Zn substituting for Tl in Tl2ZrBr6 [C2/m] (1 in 8) was studied in r2SCAN meta-GGA, where its average bond length at the dopant site (5 nearest neighbors) equals 2.684 angstrom and its per-atom volume change ΔV/V_0 equals 1.980 %.